First-principles data

| Crystal | System | Theory | Remark | Result |
|---|---|---|---|---|
| freestanding HfO2 membrane with (001) faces and 6 cation layers, derived from the tetragonal P42/nmc polymorph | indexed on a 3.6 × 3.6 × 5.2 Å cell, in-plane lattice relaxed, with areas as cut, bare | r2SCAN+rVV10 | this method missed its lab check; the film left that phase as it relaxed, and what it became depends on the search | change from the bulk in the spacing between cation layers 1 and 2 (counted from the surface, mean of both faces) -5.5 %; change from the bulk in the spacing between cation layers 2 and 3 (counted from the surface, mean of both faces) 5.7 %; change from the bulk in the spacing between cation layers 3 and 4 (counted from the surface, mean of both faces) -5.9 % |
| unsupported (100) thin film of brookite-phase TiO2 with 8 cation layers | indexed on a 9.2 × 5.4 × 5.1 Å cell, bare | r2SCAN+rVV10 | this method missed its lab check | change from the bulk in the spacing between cation layers 1 and 2 (counted from the surface, mean of both faces) -3.5 %; change from the bulk in the spacing between cation layers 2 and 3 (counted from the surface, mean of both faces) -0.1 %; change from the bulk in the spacing between cation layers 3 and 4 (counted from the surface, mean of both faces) -0.6 %; change from the bulk in the spacing between cation layers 4 and 5 (counted from the surface, mean of both faces) -0.2 % |
| unsupported (010) nanosheet comprising 6 cationic layers of orthorhombic Pca21-Hf0.5Zr0.5O2 | polar axis c, Hf and Zr in alternate planes, 1×2 cell, bare | r2SCAN+rVV10 | this method missed its lab check; it may have no barrier to the lower form; only metastable | change from the bulk in the spacing between cation layers 1 and 2 (counted from the surface, mean of both faces) -3.4 %; change from the bulk in the spacing between cation layers 2 and 3 (counted from the surface, mean of both faces) 0.3 %; change from the bulk in the spacing between cation layers 3 and 4 (counted from the surface, mean of both faces) -0.7 % |
| substrate-free film of 12 cation planes cut parallel to (110) from a halite-type AlN crystal (Fm-3m) | bare | r2SCAN+rVV10 | this method missed its lab check | change from the bulk in the spacing between cation layers 1 and 2 (counted from the surface, mean of both faces) -15.6 %; change from the bulk in the spacing between cation layers 2 and 3 (counted from the surface, mean of both faces) 9.0 %; change from the bulk in the spacing between cation layers 3 and 4 (counted from the surface, mean of both faces) -3.6 %; change from the bulk in the spacing between cation layers 4 and 5 (counted from the surface, mean of both faces) 1.7 %; change from the bulk in the spacing between cation layers 5 and 6 (counted from the surface, mean of both faces) -0.9 %; change from the bulk in the spacing between cation layers 6 and 7 (counted from the surface, mean of both faces) 0.6 % |